When orthorhombic Nb2Pd3Pt3 [Pmmm] is calculated with PBEsol+SOC, the density of states within about 0.2 eV of the Fermi level is 0.482 states/eV per atom.
When trigonal S4Ta2Te2W [P3m1] is calculated with rev-vdW-DF2, the density of states within about 0.2 eV of the Fermi level is 0.716 states/eV per atom.